{"compound": "YPSe4", "space_group": "P-1", "method": "G₀W₀@r²SCAN, with spin-orbit coupling where it matters, at 300 K", "density-of-states mass of the electrons by G0W0 [mₑ]": 1.39}